Formula; Case; Method; Remark; E_int at R = 0.3 Å [eV]; E_int at R = 0.35 Å [eV]; E_int at R = 0.4 Å [eV]; E_int at R = 0.45 Å [eV]; E_int at R = 0.5 Å [eV]; E_int at R = 0.6 Å [eV]
single gas-phase pair of neutral S and Tl atoms; lowest electronic state found, relative to the separated-atom limit; scalar-relativistic r2SCAN; not checked against measurements; 7621.1; 5144.2; 3583.0; 2550.2; 1856.8; 1051.3